Crystal	Symmetry	Method	Mean electron effective mass [electron masses]
La2ScAlO6	P4/mmm	DFT (PBEsol)	0.59